First-principles data

Task: estimate the DFT-r2SCAN result for SrRuFeGe₂(100) surface in No. 119 (thickness t = 6.1 Å).
Answer: magnetization M 0.64 μB per atom

Task: estimate the DFT (LDA) result for a thin (10$\bar{1}$1)-oriented layer of aluminum diboride (about 10 Å thick, with manganese in place of the outermost aluminum).
Answer: magnetization M 0.39 μB per atom

Q: What does rev-vdW-DF2 give for CoMoTi$_{2}$ in P4/mmm, tetragonal?
A: The magnetization M is 0.07 μB per atom.

Q: What does DFT-r2SCAN give for Rh$_{2}$SrO$_{6}$ in P$\bar{3}$1m, trigonal?
A: The magnetization M is 0.44 μB per atom.

Q: What does EV93 give for the (11$\bar{2}$0) face of FeRaLiF$_{6}$ in P312, trigonal (10.6 Å thick film)?
A: The magnetization M is 0.56 μB per atom.

Q: What does DFT-HSE06 give for the (110) face of Al$_{3}$Co$_{2}$Fe in P4/mmm, tetragonal (6.0 Å thick film) (remark: doubtful)?
A: The magnetization M is 0.83 μB per atom.

Q: What does DFT-PBEsol give for the (10$\bar{1}$1) face of Co$_{3}$Rh$_{2}$ in R$\bar{3}$m, rhombohedral (8.9 Å thick film)?
A: The magnetization M is 1.25 μB per atom.

Q: What does DFT-r2SCAN give for a thin (110)-oriented layer of PtGdSi (about 7 Å thick, with nickel in place of the outermost platinum)?
A: The magnetization M is 2.46 μB per atom.

Task: estimate the mBJ result for Nb$_{2}$VAlO$_{8}$ in Cm, monoclinic.
Answer: magnetization M 0.17 μB per atom

Task: estimate the DFT-PBEsol result for the (10$\bar{1}$0) face of GaCo$_{3}$Ti$_{2}$ in P$\bar{3}$m1, trigonal (10.6 Å thick film).
Answer: magnetization M 0.10 μB per atom

Task: estimate the rVV10 result for V4Se3S5 in Cm.
Answer: magnetization M 0.21 μB per atom

Q: What does DFT-r2SCAN give for the (010) surface of Mn2TiSe4 in Cm (3.5 Å film)?
A: The magnetization M is 1.43 μB per atom.